PBE predicts that LaYAl2O6 (R32) (-0.5% biaxial strain in the (0001) plane) (remark: doubtful) has a direction-averaged hole mass m$_{h}$ (harmonic mean) of 1.683 mₑ.

r2SCAN predicts that GeSe$_{2}$ (No. 43) ((001) in-plane biaxial strain of +2.25%) (remark: doubtful) has a direction-averaged hole mass m$_{h}$ (harmonic mean) of 3.224 mₑ.

PBE gives tetragonal BaCaHf2O6 (P4/mmm) a direction-averaged hole mass m$_{h}$ (harmonic mean) of 1.261 mₑ.

PBEsol gives In$_{4}$P$_{3}$As (No. 38) a direction-averaged hole mass m$_{h}$ (harmonic mean) of 0.087 mₑ.

PBEsol predicts that SnSi$_{5}$C$_{6}$ (No. 8) ((001) plane strained biaxially by +2.4%, remaining dimensions unchanged) has a direction-averaged hole mass m$_{h}$ (harmonic mean) of 0.525 mₑ, a strain energy of 18.94 meV/atom and an average in-plane normal stress (+ tensile, − compressive) of 10.75 GPa.

TPSS predicts that AlPS4 (I-4) (remark: doubtful) has a direction-averaged hole mass m$_{h}$ (harmonic mean) of 1.128 mₑ.

PBEsol predicts that TlKTe (No. 62) has a direction-averaged hole mass m$_{h}$ (harmonic mean) of 2.175 mₑ.

LDA predicts that cubic CsGeI$_{3}$ has a direction-averaged hole mass m$_{h}$ (harmonic mean) of 0.054 mₑ.

WC gives PbAg$_{2}$O$_{2}$ (No. 15) (-3% axial strain in the [100] direction) (remark: doubtful) a direction-averaged hole mass m$_{h}$ (harmonic mean) of 0.958 mₑ.

PBE predicts that AgLi$_{5}$Cl$_{6}$ (No. 164) has a direction-averaged hole mass m$_{h}$ (harmonic mean) of 3.507 mₑ.

r2SCAN predicts that half-Heusler NiHfSi has a direction-averaged hole mass m$_{h}$ (harmonic mean) of 0.639 mₑ.

r2SCAN predicts that SnHfSr$_{2}$O$_{6}$ (No. 225) (under an applied pressure of 4 GPa) has a direction-averaged hole mass m$_{h}$ (harmonic mean) of 1.170 mₑ.

PBEsol gives Ga2AlBN4 (Pm) (on the lattice of In2AlBN4) (remark: doubtful) a direction-averaged hole mass m$_{h}$ (harmonic mean) of 0.424 mₑ.

PBEsol gives Cd$_{4}$SiS$_{6}$ (No. 9) (+5.4% shear, axes [010] and [100]) a direction-averaged hole mass m$_{h}$ (harmonic mean) of 0.782 mₑ, a strain energy of 3.848 meV/atom and a τ of 1.011 GPa.

LDA gives Sn$_{3}$CdO$_{4}$ (No. 99) a direction-averaged hole mass m$_{h}$ (harmonic mean) of 0.916 mₑ.

rev-vdW-DF2 gives Hf$_{2}$SrBaO$_{6}$ (No. 123) (-1.2% axial strain in the [001] direction) (remark: doubtful) a direction-averaged hole mass m$_{h}$ (harmonic mean) of 1.152 mₑ.

PBEsol gives GaInO3 (P63/mmc) a direction-averaged hole mass m$_{h}$ (harmonic mean) of 1.505 mₑ.

PBEsol gives ZrPb$_{2}$GeN$_{4}$ (No. 8) ((100) in-plane biaxial strain of -2%) a direction-averaged hole mass m$_{h}$ (harmonic mean) of 0.701 mₑ, a strain energy of 6.373 meV/atom and an average in-plane normal stress (+ tensile, − compressive) of -3.041 GPa.

PBE gives AlGa$_{5}$P$_{2}$As$_{4}$ (No. 146) a direction-averaged hole mass m$_{h}$ (harmonic mean) of 0.149 mₑ.

PBEsol gives ZrGeO4 (Pmn21) (on the lattice of TiGeO4) a direction-averaged hole mass m$_{h}$ (harmonic mean) of 3.129 mₑ.

WC predicts that Ti$_{2}$Si$_{3}$C$_{5}$ (No. 156) (remark: doubtful) has a direction-averaged hole mass m$_{h}$ (harmonic mean) of 0.869 mₑ.

r2SCAN predicts that Ti$_{2}$SnPb$_{3}$O$_{9}$ (No. 123) (remark: doubtful) has a direction-averaged hole mass m$_{h}$ (harmonic mean) of 0.506 mₑ.

LDA gives Li2BiSbO6 (R3) (+1.6% biaxial strain in the (0001) plane) (remark: doubtful) a direction-averaged hole mass m$_{h}$ (harmonic mean) of 3.228 mₑ.

PBEsol gives ferroelectric orthorhombic HfO$_{2}$ (+0.8% axial strain in the [010] direction) a direction-averaged hole mass m$_{h}$ (harmonic mean) of 1.842 mₑ, a strain energy of 0.666 meV/atom and a σ (uniaxial, tension positive) of 2.661 GPa.

PBEsol gives HfSi$_{4}$C$_{5}$ (No. 82) a direction-averaged hole mass m$_{h}$ (harmonic mean) of 1.250 mₑ, a shear modulus (VRH average) of 105.8 GPa, a Young's modulus E in the Hill approximation of 270.5 GPa, a c$_{11}$ of 319.1 GPa and a c$_{12}$ of 131.6 GPa.

r2SCAN+rVV10 predicts that TlAsF$_{6}$ (No. 148) has a direction-averaged hole mass m$_{h}$ (harmonic mean) of 3.155 mₑ.

r2SCAN predicts that ZrHfN$_{2}$O (No. 8) has a direction-averaged hole mass m$_{h}$ (harmonic mean) of 0.907 mₑ.

PBEsol gives Pb3ZrTi2O9 (Cmmm) (remark: doubtful) a direction-averaged hole mass m$_{h}$ (harmonic mean) of 0.465 mₑ.

r2SCAN+rVV10 gives MoSSe (No. 187) (-1.5% axial strain in the [11$\bar{2}$0] direction) a direction-averaged hole mass m$_{h}$ (harmonic mean) of 0.778 mₑ.

PBE+D3 predicts that anatase-type SnO$_{2}$ (No. 141) ((001) plane strained biaxially by +2.4%, remaining dimensions unchanged) (remark: doubtful) has a direction-averaged hole mass m$_{h}$ (harmonic mean) of 2.997 mₑ.

optB88-vdW gives MgSnS2 (P4/nmm) a direction-averaged hole mass m$_{h}$ (harmonic mean) of 1.133 mₑ.

PBEsol predicts that Hf$_{3}$SnO$_{8}$ (No. 71) (in the SnGe$_{3}$O$_{8}$ lattice) has a direction-averaged hole mass m$_{h}$ (harmonic mean) of 1.624 mₑ.